First-principles data

amorphous InGaZnO₄, O atom (bonded to 1 In and 2 Ga; 3.95 Å from the defect) at interstitial H (charge +1; as a hydroxyl; nearest metals Zn at 2.5 Å, Ga at 2.5 Å, In at 2.6 Å, In at 3.4 Å and In at 3.4 Å) by HSE06 on r2SCAN geometries (remark: such values missed their lab check; a learned potential made the glass) -> electric quadrupole coupling constant C_Q of the O-17 nucleus 5.54 MHz